First-principles data

At the r²SCAN+SOC level, AuMg<sub>5</sub>Zn<sub>2</sub> in Fmmm shows a density of electronic states g(E) within roughly 0.4 eV on either side of the Fermi level of 0.296 states/eV per atom.